Simulation summary

1. (010) Na2ZrTeO6 surface [P21/c, monoclinic]: r²SCAN surface formation energy 1.45 J/m2
2. kilchoanite (tricalcium disilicate): HSE calculated E_g 6.43 eV
3. Co4Ni3 [P63/m, hexagonal]: r2SCAN+rVV10 bulk modulus K 232 GPa
4. zirconium silicon selenide [P4/nmm, tetragonal]: r2SCAN+rVV10 net spin moment 0.00 Bohr magnetons per atom
5. ScPdGe [P-62m]: r2SCAN, for the best-conducting or the mean polarisation (remark: above a zero of ε1 at 1.58 eV that is too damped to count) lowest plasmon energy for the most conductive or the average polarisation 15.98 eV
6. Cu2Al2TeS3 [C2, monoclinic]: r²SCAN a-axis lattice thermal conductivity at room temperature (r2SCAN, phonon BTE) 6.32 W/mK, BTE-calculated b-direction phonon thermal conductivity κ_ph at room temperature in r2SCAN 5.01 W/mK, lattice thermal conductivity κ_L in the c direction at room temperature from the phonon BTE with the r2SCAN functional 5.92 W/mK, phonon mean free path at 50% cumulative lattice thermal conductivity at room temperature (BTE, r2SCAN) 167.6 nm, r2SCAN-BTE orientationally averaged lattice thermal conductivity at room temperature in the isotopically pure limit 5.78 W/mK, four-phonon scattering rate of heat-carrying phonons normalized to their total rate at room temperature (Boltzmann equation, r2SCAN functional) 12.6 %
7. (11-20) KZn4Sb3O12 surface [R3, rhombohedral]: r²SCAN surface formation energy 1.21 J/m2
8. Zr4ON3 [Cmmm]: optB86b-vdW crystallographic density D_x 7.31 g/cm^3, energy relative to competing phases 48 meV/atom, DOS at the Fermi level 0.36 per eV per atom
9. inverse spinel dicadmium stannate [Imma, orthorhombic]: HSE formation enthalpy -1.34 eV per atom
10. Bi4Mn3ScO12 [C2]: Meep, on r2SCAN with the gap of HSE06 wire grid polarizer contrast ratio at 248 nm 7.8 dB, TM transmittance of the wire-grid polarizer at 248 nm 75 %
11. Rb2AuCd [R3m, rhombohedral]: vdW-DF3-opt2 net spin moment 0.00 Bohr magnetons per atom
12. CuIn2AsS2 [I-4m2]: Boltzmann equation in r2SCAN+rVV10 r2SCAN+vdW average phonon linewidth-to-frequency ratio at room temperature 2.0 %